First-principles data

Compound  Symmetry  Case  Functional  Result
monoclinic Ba2GaPSn  P2_1/m, #11  -  DFT-r2SCAN  cell parameter a 7.906 Å; lattice parameter b 4.593 Å; unit cell dimension c 10.12 Å; calculated density 4.686 g/cm3; avg. NN distance r_NN 2.716 Å; conventional unit-cell parameter β 107.7 degrees
hexagonal CuSnU  P6_3/mmc, #194  under biaxial strain of +1% in the (0001) plane  DFT-PBEsol  cell parameter a 4.892 Å; unit cell dimension c 5.582 Å; calculated density 12.06 g/cm3; avg. NN distance r_NN 2.791 Å; min. Cu–1NN distance 2.791 Å; largest Cu–ligand distance in the first coordination shell 3.150 Å
monoclinic Ca2NSbZn  P2_1/m, #11  -  DFT-HSE06  cell parameter a 6.953 Å; lattice parameter b 4.025 Å; unit cell dimension c 8.289 Å; calculated density 4.233 g/cm3; avg. NN distance r_NN 2.250 Å; conventional unit-cell parameter β 108.0 degrees
triclinic C2Cl16Si6  P-1, #2  at p = 1.5 GPa  r2SCAN+D3(BJ)  cell parameter a 8.222 Å; lattice parameter b 8.626 Å; unit cell dimension c 8.775 Å; calculated density 2.361 g/cm3; avg. NN distance r_NN 1.981 Å; min. Cl–1NN distance 2.014 Å